Computed values

1. reduced-density amorphous InGaZnO4 (ρ = 4.75 g cm⁻³), O atom (bonded to 2 In and 2 Zn; 2.48 Å from the defect) at an O vacancy holding two H (charge 0; as two H on metals; the missing O was bonded to 1 In and 3 Zn; nearest metals Zn at 1.8 Å, In at 1.9 Å, Zn at 2.0 Å, Zn at 3.2 Å and Zn at 3.2 Å): r2SCAN meta-GGA (remark: such values missed their lab check; a learned potential made the glass; includes a lasting rearrangement of the glass) ¹⁷O C_Q -2.23 MHz, quadrupolar asymmetry parameter η_Q 0.30
2. a-In–Ga–Zn–O with cation ratio In:Ga:Zn = 3:1:1, O atom (bonded to 2 In and 1 Ga at 1.84 to 2.19 Å), non-defective cell, melt-quench realization 8: r2SCAN meta-GGA (remark: such values missed their lab check; a learned potential made the glass) ¹⁷O C_Q 4.62 MHz, quadrupolar asymmetry parameter η_Q 0.54